PET-OMat-S (machine-learned potential) predicts that trigonal C₆Si₅Ti [P3m1] (remark: without LO-TO splitting) has an ω_max(Γ) of 887 cm-1.
r²SCAN predicts that orthorhombic Zr-Rh-Pd-Au compound ZrRhPdAu [Pmmm] (uniaxially strained by +1.6% along [010]) has a cell length a of 3.803 Å, a cell parameter along the b axis of 4.084 Å, a cell length c of 4.215 Å, a mass density of 12.62 g/cm^3, an average nearest-neighbour interatomic distance of 2.790 Å and a shortest Zr–neighbor distance in the first coordination shell of 2.790 Å.
r²SCAN gives orthorhombic C₂Ge₅Pb [Pmm2] a ΔEf of 0.53 eV per atom.
rVV10 gives monoclinic magnesium cadmium mercury telluride MgCd₂HgTe₄ [P2/m] a DOS within ~0.2 eV of EF of 0.410 states/eV per atom.
PBEsol gives tetragonal cesium barium phosphide CsBaP [P4/nmm] (remark: doubtful) an ε∞ (isotropic average) of 6.965 and an orientationally averaged refractive index in the long-wavelength limit of 2.639.
HSE06 gives tetragonal Ta-W-Mo compound Ta₃WMo₂ [P4/mmm] a min. optical phonon freq. at Γ (imag. as negative) of 54.38 cm-1.
AM05 predicts that rhombohedral magnesium palladium oxide MgPdO₃ [R3̄] (remark: doubtful: it includes the strain energy of another functional's geometry) has a ΔEf of -1.27 eV per atom.
HSE06 predicts that hexagonal lithium strontium phosphide LiSrP [P6̄m2] (under biaxial strain of +2.4% in the (112̄0) plane) has a mean atomic volume of 23.2 Å³/atom.
HSE06 predicts that rhombohedral strontium palladium germanide Sr₂Pd₃Ge [R3̄m] has a theoretical band gap of 0.00 eV.
r²SCAN predicts that cubic zirconium ruthenium iron silicide ZrRuFeSi [F4̄3m] has a mean atomic volume of 13.9 Å³/atom.
PBEsol gives tetragonal ClCs₄I₄Tl [I4] an elastic stiffness coefficient c44 of 1.98 GPa, a highest Γ-point phonon frequency of the simulation cell of 110.1 cm-1, a ΔE_mix vs. I4 Cs₄TlCl₅ and I4 Cs₄TlI₅ of 2.444 meV/atom, a Poisson's ratio (Hill) of 0.313, a longitudinal sound velocity vl (polycrystalline) of 2.014 km s⁻¹ and a transverse wave speed cT in a polycrystalline solid of 1.050 km s⁻¹.
PET-MAD-S 1.6 (machine-learned potential) gives rhombohedral Al₂As₅B₂Ga [R3m] an elastic stiffness coefficient c44 of 51.25 GPa, a Poisson's ratio (Hill) of 0.226, an empirical Vickers hardness estimate of 8.653 GPa, a longitudinal sound velocity vl (polycrystalline) of 5.983 km s⁻¹, a transverse wave speed cT in a polycrystalline solid of 3.559 km s⁻¹ and a Debye temperature from elastic wave velocities of 439.0 K.
PET-MAD-S 1.6 (machine-learned potential) gives cubic Ti-Pt-Sn compound Ti₆PtSn [Pm3̄] a bulk elastic modulus of 124 GPa.
r²SCAN predicts that tetragonal Cl₂Cs₂I₂Mg [I4/mmm] (uniaxially strained by -2.25% along [100]) has a mean atomic volume of 37.2 Å³/atom.
HSE06 predicts that MgS2 [Pnnm] has a theoretical minimum direct energy gap of 3.157 eV.
PBEsol gives rhombohedral BrMgNSr [R3̄m] a conduction-band effective mass of 0.22 m_0.
r²SCAN predicts that cubic Nb-Pt-Ag compound NbPtAg₄ [F4̄3m] has a min. optical phonon freq. at Γ (imag. as negative) of -52.73 cm-1.
PBEsol gives monoclinic titanium carbide Ti₄C₃ [C2/m] a mean atomic volume of 11.3 Å³/atom.
r²SCAN gives trigonal strontium magnesium cadmium hydride SrMgCdH₆ [P312] a hole effective mass (harmonic mean over directions) of 0.671 m_0 and a highest Γ-point phonon frequency of the simulation cell of 1327 cm-1.
PBEsol predicts that Ti2Rh4Ni2B [I4/mmm] has an elastic stiffness coefficient c33 of 344.5 GPa, an elastic stiffness coefficient c44 of 93.67 GPa, a Poisson's ratio (Hill) of 0.323, a longitudinal sound velocity vl (polycrystalline) of 6.280 km s⁻¹, a transverse wave speed cT in a polycrystalline solid of 3.210 km s⁻¹ and a Debye temperature from elastic wave velocities of 462.1 K.
LDA gives tetragonal BrIO₂Y₂ [P4mm] a min. optical phonon freq. at Γ (imag. as negative) of 67.84 cm-1.
HSE12s predicts that tetragonal aluminum niobium oxide AlNbO₄ [I4₁md] (remark: without LO-TO splitting) has an ω_max(Γ) of 904 cm-1.
PET-OMat-S (machine-learned potential) gives orthorhombic AlGeNb₂Si [Imm2] (remark: without LO-TO splitting) an ω_max(Γ) of 408 cm-1.
PET-OMat-S (machine-learned potential) predicts that tetragonal yttrium hafnium germanide YHfGe [P4/nmm] has a bulk elastic modulus of 83 GPa.